Calculated properties

## monoclinic Na2S4O6·2H2O (C2)
r2SCAN results
modulus of volume elasticity: 16 GPa

## tetragonal Sn2MoO6 (P4_2/mnm)
r²SCAN+U results
percentage change in lattice constant a for a volume change of 1%: 0.40
percent change in lattice parameter c per 1% change in volume: 0.21